Calculated properties

compound	space group	functional	result
LiMgHgP	F-43m	HSE	V/N 18.2 A^3/atom
monoclinic BiSbSe3	P2_1/m	HSE	avg. 1NN shell distance (Se site) 2.947 angstrom
rhombohedral SnCdPb2Te4	R3m	r²SCAN	V/N 32.5 A^3/atom
tetragonal ordered Cd0.5Mg0.5S	P4/mmm	SevenNet-l3i5 (machine-learned potential)	V/N 19.6 A^3/atom